Compound	Space group	Case	Method	Result
Ag2Bi4Te7	P21/m	nonmagnetic calculation	r2SCAN+rVV10	density 7.93 g/cm^3; atomisation energy per atom 2.84 eV per atom
NiZrWN4	P2/c	-	r2SCAN	heat of formation -0.5 eV per atom
In7Si2	Cmce	-	r2SCAN	heat of formation 0.0 eV per atom
HfPtGe	Pnma	-	r2SCAN+D4	cell volume per atom 17 Å³ per atom